monoclinic CuZn2WO6 (P21/c) / DFT (r2SCAN) / Cu spin moment magnitude (with SOC): 0.63 μB
rhombohedral Mn3Sn2S2 (R-3m) / DFT (r2SCAN) / Mn spin moment magnitude (with SOC): 3.41 μB / Sn spin moment magnitude (with SOC): 0.19 μB / total spin mag. moment incl. SO coupling: 10.11 μB per formula unit
monoclinic Tl3PaPu2Se6 (C2/m) / r2SCAN+rVV10 / Pa spin moment magnitude (with SOC): 0.97 μB / Pu spin moment magnitude (with SOC): 4.87 μB / total spin mag. moment incl. SO coupling: 11.58 μB per formula unit
triclinic KBiMn2Cl8 (P-1) / r2SCAN+U+rVV10 / Mn spin moment magnitude (with SOC): 4.42 μB